compound	system	functional	remark	heat of solution at saturation [eV]	change of volume [Å³ per solute atom]
L12 TiPt<sub>3</sub>	Cu in dilute solid solution	r2SCAN meta-GGA	it replaces Ti	-0.82	-3.3